Q: What does GGA-PBE give for BaHfO₆SrTi in Pmmm (biaxially strained by -0.5% in the (001) plane)?
A: The average volume per atom is 13.6 Å³ per atom.